First-principles data

With PBEsol, we obtain for Ti_{V} in CsCl-type RuV (1 in 16) a density of states within about 0.4 eV of the Fermi level of 1.585 states/eV per atom.
Calculations on hexagonal Pd2Si with HSE06 (remark: doubtful) yield a shear modulus (Hill average) of 61.61 GPa, a Poisson's ratio (Hill average) of 0.358, a longitudinal speed of sound in a polycrystal of 5.410 km/s, a transverse speed of sound in a polycrystal of 2.541 km/s and an elastic Debye temperature of 353.5 K. As measured, Pd2Si (P-62m) has a Debye temperature of 337 K (calorimetric, low-temperature specific heat).
Calculations on Pt_{Co} in CoIrZrMg in F-43m (1 in 8) with LDA yield a density of states within about 0.4 eV of the Fermi level of 0.515 states/eV per atom and a largest spin moment on one atom of 0.027 μB.
With HSE06, we obtain for Zn_{Cd}^× in Zn2CdSe3 in I-4m2 (30-atom cell) a mean outward shift of the defect site's first shell of neighbours of -0.143 Å and a largest shift of a host atom of 0.143 Å.
Calculations on MgZrRhGa in F-43m with PBEsol+DMFT yield a largest lasting moment of a d shell in the paramagnet of 0.061 μB, a largest instantaneous moment of a d shell of 1.184 μB and a mass enhancement of the quasiparticles of 1.051.
Calculations on MgCaBa6(100) surface in I4/mmm (6.4 Å film) with r2SCAN yield a work function of 2.30 eV.
Calculations on the (10-10) surface of PtAg5 in P-62m (4.3 Å film) with r2SCAN yield a work function of 4.37 eV.
With SCAN+rVV10, we obtain for Al substituting for Si in Mg2Pd3Si in R-3m (1 in 4) a density of states within about 0.4 eV of the Fermi level of 0.266 states/eV per atom.